Computed values

Task: estimate the r²SCAN+rVV10 result for MgHgTe2 (space group R3m).
Answer: formation enthalpy -0.58 eV atom⁻¹

Task: estimate the r²SCAN result for a ZnGaGeN3(101) slab (space group P2_1).
Answer: specific surface energy 1.60 J/m^2

Task: estimate the Meep, on r²SCAN+rVV10 with the gap of HSE06 result for Pb3HfSn2O9 (space group P-3).
Answer: ER of the wire-grid polarizer (WGP) at 193 nm 51.7 dB and wire-grid transmittance T at λ = 193 nm 27 %

Q: What does HSE give for K2CdSiTe2Se2 (space group Fmm2)?
A: The formation enthalpy is -0.84 eV atom⁻¹.

Q: What does strained cells' levels (r²SCAN, without spin-orbit coupling) give for Li3PbSb3Te7 (space group R3) (temperature: 600, bands: hse06, carriers: electrons, doping: 19)?
A: The deformation potential constant E1 for electrons is 1.3 eV.

Q: What does r²SCAN+U give for the (001) surface of K2Mn3Fe2O10 (space group C2/m) (remark: may be polar)?
A: The specific surface energy is 1.11 J/m^2.

Task: estimate the r²SCAN result for the (12-32) surface of rhombohedral KNbO3 (space group R3m).
Answer: specific surface energy 0.99 J/m^2

Q: What does r²SCAN+rVV10 give for InAs2Se6 (space group C2/c)?
A: The formation enthalpy is -0.15 eV atom⁻¹.

Q: What does GGA-PBEsol give for a LiNbB4(013) slab (space group Immm)?
A: The specific surface energy is 2.81 J/m^2.

Task: estimate the Ziman's formula (on r²SCAN's electron-phonon coupling, with PBEsol's spin-orbit correction) result for RbY4BiTe4 (space group R3m) (spin-orbit: if heavy).
Answer: phonon-limited TCR at 300 K (r2SCAN, including any SOC correction) 0.346 % per K

Task: estimate the r²SCAN result for the (221) surface of Lu3HfPt4Sn4 (space group P-43m).
Answer: specific surface energy 1.48 J/m^2

Task: estimate the r²SCAN result for Sc2PS (space group R-3m).
Answer: current spin polarisation (positive for majority spin) 0.00 %, minimum plasma frequency over all directions 4.65 eV, largest plasma energy ħω_p along any direction 5.11 eV, resistivity scaling figure of merit ρ0 × λ 14.2 10⁻¹⁶ Ω m², (ρλ)_min (best transport axis) 13.6 10⁻¹⁶ Ω m² and ρ × λ (worst-case axis) 15.6 10⁻¹⁶ Ω m²